DFT results

PtPdSi₂S₆ (No. 8); sX-LDA (remark: doubtful: it includes the strain energy of another functional's geometry); PdSiS₃–PtSiS₃ mixing energy (C2/m endmembers as reference): -0.461 meV/atom